1. low-density amorphous InGaZnO4 (4.75 g/cm³), In atom (bonded to 5 O; 2.76 Å from the defect) at interstitial H (charge -1; as a hydroxyl; nearest metals In at 2.5 Å, Zn at 2.6 Å, In at 2.8 Å, Zn at 2.8 Å and Zn at 2.8 Å): HSE06 on r2SCAN geometries (remark: such values missed their lab check, which had only other elements; a learned potential made the glass; metals trap two of the electrons, and in HSE06 such forms are almost never as stable as charge +1; includes a lasting rearrangement of the glass) QCC C_Q for In-115 -219 MHz